First-principles data

diamond cubic silicon, substitutional Al next to Fe at an interstitial site, charge 0, spin 3/2, about Cs symmetry, nucleus: Si with 4 Si at 2.35 to 2.39 Å and 1 Fe at 2.80 Å, 2.8 Å from the atom with the most spin / r2SCAN on HSE06 geometries / net spin within the atom's Voronoi cell: -0.018 electrons